| crystal | symmetry | theory | shear modulus μ [GPa] | elastic modulus [GPa] |
|---|---|---|---|---|
| Mg2HgZnSe4 | I-42m | r2SCAN+rVV10 | 18 | 49 |